r²SCAN gives tetragonal ZnCuPt in I4mm a V/N of 13.3 Å3/atom. r2SCAN+U predicts that monoclinic CrVO5P in C2/c has a V/N of 11.0 Å3/atom. r²SCAN predicts that TaV4Mn5 in I4/mmm has a bulk modulus B0 of 91 GPa. r²SCAN predicts that Chevrel Mo6MgS8 has a V/N of 18.2 Å3/atom.